PBEsol run on stannite CuZn2InS4 finished: average volume per atom = 20.0 Å³ per atom
r2SCAN run on CoAg3Al4 in C222 finished: average volume per atom = 15.1 Å³ per atom